ωB97M-V/SMD//B3LYP-D4 run on reaction of the OH⁻ anion with Si(CH3)(OH)2–NHSiH3 (model compound for SiCN) that cleaves the Si–N linkage in water, explicit solvation by 3 further H2O, 1 mol dm⁻³ etchant, by an associative mechanism (remark: this method missed its lab check; ωB97M-V's Si-N barriers are far below those from measured etch rates) finished: ΔG‡(25 °C, largest rise from reactants or any earlier minimum) = 67.7 kJ/mol, base-10 logarithm of the per-bond Eyring rate in s⁻¹ at 25 °C and an etchant concentration of 1 mol L⁻¹ = 0.9, dilute-limit log k at 25 °C (k = second-order Eyring rate constant per bond in M⁻¹ s⁻¹) = 0.9
ωB97M-V/SMD//B3LYP-D4 run on the aqueous oxidation of the Ge-Si bond of Ge(GeH3)2(OH)-SiH3 (a cluster model of SiGe) by HO2⁻, 3 further explicit waters, etchant at 1 mol/L, multistep oxidation (remark: this method missed its lab check; a lower path may exist; ωB97M-V's barriers for Ge and SiGe are far above those from measured etch rates) finished: ΔG‡(25 °C, largest rise from reactants or any earlier minimum) = 30.1 kJ/mol, base-10 logarithm of the per-bond Eyring rate in s⁻¹ at 25 °C and an etchant concentration of 1 mol L⁻¹ = 7.5
ωB97M-V/C-PCM//B3LYP-D4 run on combined attack of HF and H3O⁺ on a GeH2(SiH3)-OH cluster representing SiGe with Ge–O bond rupture in aqueous medium, reactants plus 3 explicit H2O, preformed etchant complex conc. 1 M, associative mechanism (remark: this method missed its lab check; rough, as its top isn't a saddle) finished: ΔG‡(25 °C, largest rise from reactants or any earlier minimum) = 28.6 kJ/mol, per-bond log10 TST rate (rate in s⁻¹) for 1 M preassociated etchant at T = 25 °C = 7.8
ωB97M-V/SMD//B3LYP-D4 run on Si-Br bond cleavage in SiH2(SiH3)-Br (cluster model of halogen-etched Si) by aqueous OH⁻, 1 M etchant, +3 explicit H2O, direct reaction, no adduct formed (remark: this method missed its lab check; rough, as its top isn't a saddle) finished: ΔG‡(25 °C, largest rise from reactants or any earlier minimum) = 31.1 kJ/mol, base-10 logarithm of the per-bond Eyring rate in s⁻¹ at 25 °C and an etchant concentration of 1 mol L⁻¹ = 7.3, dilute-limit log k at 25 °C (k = second-order Eyring rate constant per bond in M⁻¹ s⁻¹) = 7.3
ωB97M-V/SMD//B3LYP-D4 run on rupture of the Si–N bond of SiH(NH2)2–NHSiH3 (a model compound for polysilazane or hydrogen-rich nitride) by the combined action of HF and H3O⁺ in aqueous media, 3 further explicit waters, etchant at 1 mol/L, its parts already together, a second alternative to the lowest path found, associative path (remark: this method missed its lab check; ωB97M-V's Si-N barriers are far below those from measured etch rates) finished: ΔG‡(25 °C, largest rise from reactants or any earlier minimum) = 30.9 kJ/mol
r²SCAN-D4/SMD//B3LYP-D4 run on the aqueous cleavage of the Si-N bond of Si(OPO(OH)2)(OH)2-NHSiH3 (a cluster model of nitride in phosphoric acid) by water (helped by H3PO4), 3 further explicit waters, etchant at 1 mol/L, associative path (remark: this method missed its lab check; ωB97M-V's Si-N barriers are far below those from measured etch rates) finished: ΔG‡(25 °C, largest rise from reactants or any earlier minimum) = 21.7 kJ/mol, base-10 logarithm of the per-bond Eyring rate in s⁻¹ at 25 °C and an etchant concentration of 1 mol L⁻¹ = 9.0
ωB97M-V/C-PCM//B3LYP-D4 run on the aqueous cleavage of the Si-O bond of SiH2(SiH3)-OH (a cluster model of silicon) by HF with H3O⁺, 3 further explicit waters, etchant at 1 mol/L, its parts already together, an alternative to the lowest path found, direct path with no adduct (remark: this method missed its lab check) finished: ΔG‡(25 °C, largest rise from reactants or any earlier minimum) = 53.0 kJ/mol
ωB97M-V/C-PCM//B3LYP-D4 run on reaction in which water breaks the Si-Br bond of aqueous SiH3-Br, associative route in pure H₂O, 3 explicit waters in addition to the reactants (remark: this method missed its lab check; rough, as its top isn't a saddle) finished: ΔG‡(25 °C, largest rise from reactants or any earlier minimum) = 24.7 kJ/mol, decadic logarithm of the Eyring–Polanyi rate per bond in s⁻¹ at 25 °C in neat water = 8.5